Compound  Space group  Case  Functional  Remark  Result  lab value
4H-germanium  P63/mmc  -  MS2  -  calculated highest occupied to lowest unoccupied eigenvalue gap 0.031 eV  -
In2GaAlO6  P-6m2  Pb substituting for In, 1 in 6  r²SCAN  -  calculated largest energy gap near the Fermi level 1.213 eV; calculated highest occupied to lowest unoccupied eigenvalue gap 0.000 eV  -
VTi3Si4  Pmmm  -  DFT-LDA  -  DOS near EF (about ±0.4 eV) 0.645 states/eV per atom  -
Cd4ZnTe5  P1  -  mBJ  -  calculated energy gap 1.90 eV  Cd0.8Zn0.2Te (alloy, F-43m): optical gap = 1.57 eV (300 K, transmission cut-on energy, optical transmission)
PtPdGeSi  Pmn21  (100) surface, slab thickness = 3.6 Å  GGA-PBEsol  -  DOS near EF (about ±0.2 eV) 0.614 states/eV per atom  -
Ni3Ir  Pm-3m  -  GGA-PBEsol  -  calculated energy gap 0.00 eV  -
SnSi5Ge6  Cm  -  GGA-PBEsol  -  lattice constant a 13.23 angstrom; unit cell dimension b 3.989 angstrom; lattice parameter c 11.30 angstrom; crystallographic density Dx 4.279 g/cc; mean nearest-neighbor separation 2.415 angstrom; lattice angle β of the conventional cell 115.2 degrees  -
CaF2-type nickel disilicide  -  (311) surface, slab thickness = 8.1 Å  GGA-PBEsol  -  mean nearest-neighbor separation 2.289 angstrom; film thickness (nucleus to nucleus) 7.140 angstrom; closest atom–atom distance 2.248 angstrom  -
TiVC2  P4/mmm  -  r²SCAN  -  DOS near EF (about ±0.4 eV) 0.398 states/eV per atom  -
NaBi  P4/mmm  (110) surface, 19.2 Å film  r²SCAN  -  mean nearest-neighbor separation 3.284 angstrom; film thickness (nucleus to nucleus) 17.30 angstrom; closest atom–atom distance 3.177 angstrom  -
NbS2Cl2  C2/m  neutral Cl vacancy, 30-atom cell  vdW-DF-cx  -  net magnetic moment of the simulation cell (spin only) 1 μB; maximum local spin moment 0.598 μB  -
LiH4N3C3O4  P-1  -  MACE-MPA-0 (machine-learned potential)  doubtful: it includes the strain energy of another functional's geometry  formation energy -1.02 eV per atom  -
H4NF  P63mc  -  r²SCAN+D3(BJ)  -  calculated min. direct gap 6.850 eV  -
PbS  -  (001) film, about 12 Å thick, with Cd for the outermost Pb  rev-vdW-DF2  -  calculated energy gap 0.26 eV  -
cerium hexaboride  Pm-3m  -  r²SCAN  doubtful: it includes the strain energy of another functional's geometry  formation energy -0.56 eV per atom  formation enthalpy = -81 kcal/mol (298 K)
HfMoP2  Imm2  -  GGA-PBE  -  mean atomic volume 16.2 Å3/atom  -
LuScGe2O7  C2  -  GGA-PBE  -  mh* (harmonic average over directions) 2.630 m_0  -
YInSiGeO7  P1  -  GGA-PBE  -  formation energy -2.43 eV per atom  -
HfGeSi4N8  I-4  neutral Ge interstitial, vs. pure elements, 28 atoms/cell  GGA-PBE  doubtful: it includes the strain energy of another functional's geometry  formation energy 5.78 eV  -
zincblende beryllium selenide  -  -  GW (G₀W₀@PBE)  -  calculated energy gap 3.64 eV  band gap = 4.2 eV
InGaAlSb3  P1  neutral missing In atom (site 2 of 2), vs. pure elements, 24 atoms/cell  GGA-PBE  doubtful: it includes the strain energy of another functional's geometry  formation energy 1.89 eV  -
Pt4GeSi  C2/m  (100) surface, 13.3 Å film  r²SCAN+SOC  -  E_vac − EF 5.02 eV  -
ordered WSe1.75Te0.25  Pm  -  r²SCAN+D3(BJ)  -  formation energy -0.54 eV per atom  -
LiAgTaNbO6  R3  -  WC  -  formation energy -2.46 eV per atom  -